Calculated properties

surface-fluorinated wurtzite ZnO(101̄0), θ(F) = 11.9 nm⁻², ligand transfer F* + B(OCH3)3 → OCH3* + BF(OCH3)2, which hands OCH3 to a top Zn atom (originally bonded to 4 F and 1 O), 1.34 nm² cell by RPBE//r²SCAN+rVV10 (remark: not checked against measurements; the surface is metastable, as it has a lower form) => reactant adsorption energy before reaction (negative means binding) 0.64 eV, energy change of reaction, separated reactants to products after desorption -0.04 eV, energy of reaction from the isolated reactants to the adsorbed products, without desorption 1.26 eV, desorption energy (E_des) of the gas-phase product -1.30 eV
MoC (space group P6̄m2), point defect Os_Mo, rich limits set by the pure elements or spontaneous vacancies, ignoring other compounds by PBEsol on r²SCAN geometries (remark: not checked against measurements) => defect formation energy of dissolved Os, Mo-rich chemical potentials, bulk Os reference 0.79 eV, defect formation energy of dissolved Os, C-rich chemical potentials, bulk Os reference 0.34 eV
fluorinated (001)-oriented m-HfO₂ slab with 7.6 bridge-bonded F atoms per nm², surface Hf atom (bonded to 4 O and 2 F, and to C of the adsorbate; 1.1 Å below the adsorbate-free surface's top heavy atom) beside intact adsorbed CO, coverage 0.95 per nm² by HSE06 ΔSCF on r²SCAN+rVV10 geometries (remark: its lab check passed, but had no case like this; one of several forms of this termination; the surface is metastable, as it has a lower form; less sure for a transition metal in a compound) => Hf 4f7/2 BE shift from the substrate signal 0.16 eV
α-Al₂O₃ (space group R3̄c), (Hᵢ + Zn_Al) complex, charge +1, spin 1/2, about C1 symmetry, nucleus: O with 4 Al at 1.88 to 2.04 Å, 2.45 Å from the atom with the most spin by DD-PBE0 on HSE06 geometries => isotropic ¹⁷O HFCC -24.5 MHz, ¹⁷O anisotropic HFCC A_aniso (A∥ = A_iso + 2A_aniso) -25.1 MHz, eQV_zz/h at the ¹⁷O nucleus -1.04 MHz, local spin population from Voronoi analysis 0.142 electrons
the second intermediate in the aqueous cleavage of the Si-Ge bond of SiH-Ge at a corner of a ten-atom cage cut from silicon and capped with H, as on a (111) face, with Si elsewhere (a cluster model of SiGe) by HF2⁻, 3 further explicit waters, etchant at 1 mol/L, associative path; at this point: with the bond broken and a new group on the center by B3LYP-D4/C-PCM => distance between the central Si and the leaving Ge 3.613 angstrom, length of the new Si-F bond 1.680 angstrom, angle between the newly bound group and the leaving group at the reaction center 168 degrees
bare Cu(110), ordered monolayer of the thiol C18H38S (R-SH → RS* + ½ H2, R = octadecyl), 3.72 molecules per nm², 1 per cell by BEEF-vdW on rev-vdW-DF2 geometries (remark: not checked against measurements; without the metal adatoms that real thiolates bind; a thicker slab binds a little more weakly) => monolayer formation energy per molecule from the uncoated substrate and the vapor (negative values favorable) -2.37 eV
hydroxylated (101) face of α-cristobalite SiO₂ with 4.9 OH nm⁻² present as single silanols, band of the C-O stretch of CO bonded to Ru (the higher in wavenumber of 2 such; one mode per cell) at the reacting site after the step Ru(chd)(CO)3 → Ru(chd)(CO)2* + CO (chd = 1,3-cyclohexadiene), 1.6 nm² cell by rev-vdW-DF2 (remark: the product may have lower forms) => mean internuclear distance r of the bonds taking part in the stretch 1.172 angstrom
TiN (space group Fm-3m), Os migration by the vacancy mechanism, on Ti's site, paired with a vacancy of Ti by r2SCAN (remark: not checked against measurements; activation energies built on it missed their lab check) => migration barrier in all three dimensions 3.61 eV, highest transition-state energy among the impurity hops, referenced to the ground-state impurity–vacancy complex 3.44 eV
reaction Ti(CH3NCH2)(N(CH3)2)* → Ti(N(CH3)2)* + CH3NCH2* on Al-terminated Al3Ti(110) precovered with 8.6 C per nm², 1.4 nm² cell by optB88-vdW//rev-vdW-DF2 (remark: the same calculation in rev-vdW-DF2 missed its lab check on clean surfaces' barriers; the layer has a lower arrangement that the search missed; the barrier may be too high, as the path starts above the reactants' lowest state; the surface itself rearranges; may include a further rebuilding of the surface) => ΔΔE_TS (covered − clean, each vs. gas phase) -1.18 eV
amorphous indium zinc oxide with an atomic In:Zn ratio of 1:3, O atom (neighbours Zn at 1.88 Å (which has 4 O), Zn at 1.91 Å (3 O), Zn at 1.97 Å (4 O); 2.32 Å from the defect) at an O vacancy with one H 3.4 Å away (charge -1; as H on metal; the missing O was bonded to 4 Zn; the metals nearest to the vacant site are In at 1.8 Å, Zn at 1.9 Å, Zn at 1.9 Å, Zn at 2.7 Å and Zn at 3.1 Å) by LAK on r²SCAN geometries (remark: such values missed their lab check; a learned potential made the glass; it may ionize in a larger cell; metals trap two of the electrons, and in HSE06 such forms are almost never as stable as charge +1; the sign means little, as η is near 1) => ¹⁷O quadrupolar coupling constant C_Q 4.83 MHz, η (EFG) 0.90
hydrogen interstitial (H_i) in amorphous In-Ta oxide with In:Ta = 5:1, charge +1, as a hydroxyl whose O is bonded to In at 2.21 Å, In at 2.22 Å, In at 2.34 Å, with the next O 2.0 Å from H by r2SCAN (remark: a learned potential made the glass; this method's wavenumbers just missed their lab check) => harmonic ν(O-H) 3609 cm^-1, r(O–H) 0.973 angstrom, net charge on H by Bader partitioning 0.59 e
TaCl5 adsorbed on bare β-Si3N4(0001), coverage 0.67 per nm², intact by rev-vdW-DF2//r²SCAN+rVV10 (remark: not checked against measurements; partly dissociated, with a bond stretched by over 18%; the surface is metastable, as it has a lower form) => E_ads (negative for stable adsorption) -4.09 eV
Rh(acac)(cod) adsorbed on Rh(211) precovered with 4.5 Si per nm², 1.78 nm² cell, acac: acetylacetonate, cod: 1,5-cyclooctadiene by rev-vdW-DF2 => net adsorbate charge (Bader partitioning of the electron density) -1.20 e, change in work function due to adsorption -1.17 eV, highest harmonic wavenumber of the adsorbate 3013 cm^-1
fluorite CaF₂, diffusion of Ca-site In via Ca vacancies, path: the lowest for long-range travel, charge -1 by r2SCAN (remark: not checked against measurements) => migration energy ΔEm 2.48 eV, volume of migration, defined as +∂Em/∂p 18.0 Å3, strain derivative of the migration barrier for biaxial strain in the (001) plane (tensile positive), minimum over orientations -193 meV/%, rate of change of the diffusion barrier with equibiaxial tensile strain in the (001) plane, highest value over orientations -75 meV/%, lower limit over orientations of the slope of hopping barrier versus tensile strain, uniaxial loading along [110] -77 meV/%, max. dE_m/dε over orientations (uniaxial stress ∥ [110], tensile ε > 0) 37 meV/%
H interstitial near the interface of a-SiO₂ and the (010) face of β-phase Ga₂O₃, 5.3 Å into the β-Ga2O3 from interface 2, bonded to 1 O at charge +1, bonded to 1 O at charge -1 by TASK (remark: one site in one model; shallow levels aren't counted; the H stays a proton, with its electrons on the stack's own atoms) => favored defect charge state with the Fermi level at EV of β-Ga₂O₃ 1 e, ground-state charge q at the n-type limit (EF = CBM) of β-Ga₂O₃ -1 e
amorphous gallium zinc oxide with an atomic Ga:Zn ratio of 2:1, Ga atom (with a share of the trapped electrons; neighbours O at 1.88 and 1.89 Å; nearest metal Ga at 2.59 Å; 4.17 Å from the defect) at interstitial H (charge -1; as a hydroxyl; nearest metals Ga at 2.2 Å, Ga at 2.2 Å, Zn at 2.4 Å, Ga at 2.9 Å and Ga at 3.1 Å) by r2SCAN (remark: not checked against measurements; a learned potential made the glass; metals trap two of the electrons; without the cell's charged background, about 0.2 eV higher per unit of positive charge; with the core hole its sign may differ) => initial-state Ga 1s binding energy relative to the average for gallium in the defect-free film 0.15 eV, initial-state Ga 1s core-level binding energy shift relative to the same atom in the defect-free structure -0.47 eV
Ir(111), with a quarter layer of O in fcc hollows (2×2), surface O atom (bonded to 3 Ir, and to Al of the adsorbate; 0.1 Å above the adsorbate-free surface's top heavy atom) beside intact adsorbed Al(NMe2)3, coverage 0.98 per nm² by RPBE ΔSCF on r²SCAN+rVV10 geometries (remark: its lab check passed, but had no case like this) => O 1s BE (vs. EF, one-point calibration to experiment) 530.78 eV
nitrided SiO₂ on the (0001) and (000-1) faces of 4H-SiC, C atom (bonded to 2 H at 1.09 to 1.10 Å and 2 Si at 1.91 to 1.97 Å; bonded to the added H; 1.3 Å into the amorphous SiO2 from the interface at the Si face (0001) of 4H-SiC) at interstitial H (charge -1; 1.5 Å into the amorphous SiO2 from the interface at the Si face (0001) of 4H-SiC) in a stack by HSE06 ΔSCF (remark: atoms' shifts narrowly missed their lab check; one small model of the interface; includes a wider rearrangement of the stack; atoms move off their sites; includes this model's interface dipole) => EB(C 1s) − ⟨EB⟩(C 1s inside defect-free 4H-SiC) -0.22 eV
Si3H8 adsorbed on Ru/Si-terminated CsCl-type RuSi(110) precovered with 6.2 CO per nm², 0.97 nm² cell by rev-vdW-DF2 (remark: it may split as it lands) => d_min(Si–Ru), adsorbate Si to surface Ru 2.49 angstrom, shortest Si(adsorbate)–Si(surface) bond length 2.79 angstrom, d_min(H–Ru), adsorbate H to surface Ru 1.69 angstrom, longest Si-H bond length in the adsorbate 1.79 angstrom, longest intra-adsorbate Si-Si bond length 2.36 angstrom
NbB₂ (space group P6/mmm), Ag diffusion by exchange with a vacancy, on Nb's site, paired with a vacancy of Nb by PBEsol on r²SCAN geometries (remark: the same calculation in r2SCAN missed its lab check; an upper bound) => activation energy for diffusion with a frozen-in vacancy concentration 5.64 eV
gas-phase ligand-exchange reaction SnH₃(CH₃) + AlH₃ → SnH₄ + AlH₂(CH₃) by ωB97M-V//ωB97X-D3(BJ) => transmission coefficient κ (Eckart tunneling, highest TS, 100 °C) 1.1, transmission coefficient κ (Eckart tunneling, highest TS, 200 °C) 1, transmission coefficient κ (Eckart tunneling, highest TS, 300 °C) 1, transmission coefficient κ (Eckart tunneling, highest TS, 400 °C) 1
tetragonal rutile SnO₂, (Vac_O + Zn_Sn) complex, charge +1, spin 1/2, about Cs symmetry, nucleus: O with 2 Sn at 2.15 to 2.17 Å and 1 Zn at 2.30 Å, with the most spin by HSE06 => isotropic ¹⁷O HFCC -51.4 MHz, ¹⁷O anisotropic HFCC A_aniso (A∥ = A_iso + 2A_aniso) -134 MHz, eQV_zz/h at the ¹⁷O nucleus -13.9 MHz, quadrupole asymmetry parameter 0.38, local spin population from Voronoi analysis 0.922 electrons, PAW-sphere s spin population of the atom 0.013 electrons
amorphous SiCN:H with a hydrogen content of 21 at.% (simulation cell Si₄₆N₃₂C₂₆H₂₈), reaction Si-N + H2 → Si-H + H-N of one molecule with one Si-N bond, at one 1.94 Å bond picked for a low transition state, with the attacked Si bonded to 2 N and 2 C, and the leaving N to 3 Si at angles of 103° and 144° to the bond by r²SCAN on r²SCAN+rVV10 geometries (remark: barely checked against measurements; the glass is a bond-switching model; this glass's gap and easiest reactions may be those of defects; probably about 0.2 eV too low, to judge by coupled cluster on molecules) => energy of the transition state with respect to the separated reactants (free molecule and glass) 1.24 eV, activation energy Ea from the lowest-energy pre-reaction state at the bond 0.74 eV
non-crystalline In–Ga–Zn oxide with [In]:[Ga]:[Zn] = 1:4:1, Zn atom (bonded to 4 O; 3.17 Å from the defect) at an O vacancy holding two H (charge 0; as two H on metals; the missing O was bonded to 1 In, 1 Ga and 1 Zn; nearest metals Zn at 2.1 Å, Ga at 2.2 Å, In at 2.6 Å, Ga at 2.8 Å and Zn at 3.1 Å) by r2SCAN (remark: not checked against measurements; a learned potential made the glass; with the core hole its sign may differ) => initial-state Zn 1s binding energy relative to the average for zinc in the defect-free film 0.24 eV, initial-state Zn 1s core-level binding energy shift relative to the same atom in the defect-free structure -0.03 eV